DFT results

With r²SCAN+rVV10 on rev-vdW-DF2 geometries, we obtain for an ordered monolayer of the carboxylic acid C13H23F3O2 (R-COOH → RCOO* + ½ H2, R = 12,12,12-trifluorododecyl) on Ta(110) (clean surface) (surface density 3.72 molecules per nm², 2 in each cell) (remark: this kind of calculation missed its lab check; such changes were mostly too negative; a carboxylate has bent over, and binds through its carbon too) a change in work function on coating of -0.44 eV.

Calculations on an ordered monolayer of the phosphonic acid C10H6F17O3P (R-PO(OH)2 → RPO3H* + ½ H2, R = 1H,1H,2H,2H-perfluorodecyl) on Al(111) (clean surface) (surface density 3.63 molecules per nm², 1 in each cell) with optB88-vdW on rev-vdW-DF2 geometries (remark: this kind of calculation missed its lab check; such changes were mostly too negative; noisy by about 0.05 eV; a thicker slab binds a little more weakly) yield a change in work function on coating of 0.54 eV.

With r²SCAN+rVV10 on rev-vdW-DF2 geometries, we obtain for an ordered monolayer of the thiol C11H25NS (R-SH → RS* + H*, R = 11-aminoundecyl, H* on a surface anion) on unmodified HfO₂(001) in the monoclinic phase (surface density 3.79 molecules per nm², 1 in each cell) (remark: this kind of calculation missed its lab check; such changes were mostly too negative; the surface may rebuild to a lower form) a change in work function on coating (the step in the vacuum level, with no band bending) of -1.13 eV.

Calculations on an ordered monolayer of the sulfonic acid C8H18O3S (R-SO3H → RSO3* + H*, R = octyl, H* on a surface anion) on pristine (101̄0) face of AlN (surface density 3.24 molecules per nm², 1 in each cell) with BEEF-vdW on rev-vdW-DF2 geometries (remark: this kind of calculation missed its lab check; such changes were mostly too negative) yield a change in work function on coating (the step in the vacuum level, with no band bending) of -0.65 eV.